{"formula": "monoclinic BaSrCa4O6", "sg": "No. 12", "xc": "hybrid DFT (HSE06)", "remark": "doubtful: it includes the strain energy of another functional's geometry", "ΔE_mix vs. P-3m1 SrCa2O3 and P-3m1 BaCa2O3 [meV/atom]": 7.222}